Computed values

When the transition state of the gas-phase ligand exchange Ir(EtCp)(CO)2 + AlCl3 → IrCl(CO)2 + Al(EtCp)Cl2 (step 2 of 2 along the singlet reaction coordinate) is calculated with ωB97X-D3(BJ), the Ir-C internuclear distance for the bond broken in going from reactants to products is 2.56 Å, the iridium-carbon bond order from Mayer analysis for the bond that the reaction breaks is 0.37, the Al-Cl internuclear distance for the bond broken in going from reactants to products is 2.23 Å, the aluminum-chlorine bond order from Mayer analysis for the bond that the reaction breaks is 0.80, the Ir-Cl bond distance (bond that forms during the reaction) is 2.45 Å and the MBO of the Ir–Cl bond that forms in the reaction is 0.40.
When the transition state of the gas-phase protolysis Ir(cod)Cp + CH3OH → Ir(CH3O)(cod) + CpH (singlet path; cod: 1,5-cyclooctadiene) is calculated with ωB97X-D3(BJ), the length of the breaking Ir–C bond is 2.30 Å, the order of the breaking iridium-carbon bond from Mayer analysis is 0.80, the length of the breaking H–O bond is 1.34 Å, the order of the breaking hydrogen-oxygen bond from Mayer analysis is 0.28, the distance between the Ir and O atoms of the bond being made is 2.04 Å and the Mayer bond order (MBO) of the Ir–O bond being formed is 0.46.
We ran ωB97X-D3(BJ) on the transition state of the gas-phase ligand exchange Ir(CH2CHCH2)(CO)3 + SiH3N(CH3)2 → Ir(N(CH3)2)(CO)3 + SiH3CH2CHCH2 (singlet path) and found that its length of the breaking Ir–C bond is 2.28 Å, its order of the breaking iridium-carbon bond from Mayer analysis is 0.62, its length of the breaking Si–N bond is 1.91 Å, its order of the breaking silicon-nitrogen bond from Mayer analysis is 0.70, its distance between the Ir and N atoms of the bond being made is 2.16 Å and its Mayer bond order (MBO) of the Ir–N bond being formed is 0.47.